Simulation summary

crystal & space group & theory & mean atomic volume [Å3/atom] \\
\hline
MgSi & P2$_{1}$/m & DFT (PBEsol) & 18.7 \\